First-principles data

Task: estimate the MACE-MPA-0 (machine-learned potential) result for NaB2NbO6 in R-3, no. 148.
Answer: bulk modulus 52 GPa

Q: What does PET-MAD-S 1.6 (machine-learned potential) give for Ga6Ba in P4/mmm, no. 123 (remark: without LO-TO splitting)?
A: The top optical phonon is 253 cm-1.

Q: What does DFT-LDA give for GaTiSb in P4/nmm, no. 129?
A: The energy of formation is -0.39 eV/atom.

Q: What does DFT (PBEsol) give for PdW8 in I4/mmm, no. 139?
A: The density of states within about 0.2 eV of the Fermi level is 0.838 states/eV per atom, the shear modulus (Hill average) is 99.53 GPa, the Young's modulus (Hill average) is 268.9 GPa, the elastic constant C11 is 397.0 GPa, the elastic constant C12 is 262.1 GPa and the elastic constant C13 is 232.7 GPa.